GeAs4Se8 (F-43m) by a photovoltaic cell's simulation (drift-diffusion, with HSE06's gap and AMSET on r2SCAN's bands) -> monochromatic cell efficiency η at 450 nm 11.8 %, fill factor (FF) under a 450 nm laser 71 %, J_sc/P_in (450 nm laser) 363 mA/W, open-circuit voltage under 450 nm laser illumination 0.46 V
RbGe3As3 (Pnma) by a photovoltaic cell's simulation (drift-diffusion, with HSE06's gap and AMSET on r2SCAN's bands) -> monochromatic cell efficiency η at 450 nm 23.29 %, fill factor (FF) under a 450 nm laser 80 %, J_sc/P_in (450 nm laser) 363 mA/W, open-circuit voltage under 450 nm laser illumination 0.80 V
ZnGaAsS (R3m) by a photovoltaic cell's simulation (drift-diffusion, with HSE06's gap and AMSET on r2SCAN's bands) -> monochromatic cell efficiency η at 450 nm 47.5 %, fill factor (FF) under a 450 nm laser 88 %, J_sc/P_in (450 nm laser) 361 mA/W, open-circuit voltage under 450 nm laser illumination 1.50 V
MgHgS2 (Pmn21, orthorhombic) by a photovoltaic cell's simulation (drift-diffusion, with HSE06's gap and AMSET on r2SCAN's bands) -> monochromatic cell efficiency η at 450 nm 44.4 %, fill factor (FF) under a 450 nm laser 86 %, J_sc/P_in (450 nm laser) 352 mA/W, open-circuit voltage under 450 nm laser illumination 1.46 V
Zn5Se4S (R3m, rhombohedral) by a photovoltaic cell's simulation (drift-diffusion, with HSE06's gap and AMSET on r2SCAN's bands) -> monochromatic cell efficiency η at 450 nm 61.9 %, fill factor (FF) under a 450 nm laser 87 %, J_sc/P_in (450 nm laser) 359 mA/W, open-circuit voltage under 450 nm laser illumination 1.99 V
chalcopyrite zinc silicon arsenide by a photovoltaic cell's simulation (drift-diffusion, with HSE06's gap and AMSET on r2SCAN's bands) -> monochromatic cell efficiency η at 450 nm 40.07 %, fill factor (FF) under a 450 nm laser 86 %, J_sc/P_in (450 nm laser) 359 mA/W, open-circuit voltage under 450 nm laser illumination 1.30 V